First-principles data

Crystal & Symmetry & Case & Functional & Result \\
\hline
BaNbNiAs$_2$ & I$\bar{4}$m2 & neutral As vacancy, 25-atom cell, from the pure elements & r2SCAN+rVV10 & defect formation energy 3.25 eV \\
CaRu$_2$P$_2$ & I4/mmm & neutral interstitial C atom, 25-atom cell & LDA & density of states within about 0.4 eV of the Fermi level 0.348 states/eV per atom \\
Sc2GeTe & R3m & (11-20) surface, 9.9 Å film & PET-OMAD-S (machine-learned potential) & surface energy 1.19 J/m² \\
(001) LuSn$_2$ surface & Cmcm & 8.5 Å film & PBEsol & surface energy 1.01 J/m² \\